Calculated properties

polar orthorhombic ZrO2 (space group Pca2_1) with 6.25% of the cations replaced by Mg and 6.25% by W, stress-free, one Zr28Mg2W2O64 SQS, homogeneous ferroelectric reversal, oxygen shifting across the cation planes via the Pbcm phase by HSE06 on r²SCAN+rVV10 geometries -> computed VBM–CBM gap (at the transition state) 3.9 eV
La-V co-doped m-ZrO2 (P21/c), 9.38 cat% La and 9.38 cat% V, 0 GPa, Zr26La3V3O64 quasirandom supercell, single configuration by LDA (remark: not checked against measurements) -> computed VBM–CBM gap (counting any defect levels) 2.0 eV